First-principles data

With PBE, we obtain for TaNbO₅ (Immm, No. 71) (at 1.5 GPa) a maximum first-shell bond length around oxygen of 2.199 Å and a relative volume change of -0.715 %. Calculations on Ta₂O₅ (Cmmm, No. 65) (+1.2% biaxial strain in the (010) plane) with PBEsol yield a maximum first-shell bond length around oxygen of 2.179 Å and an out-of-plane strain normal to (010) of -0.722 %.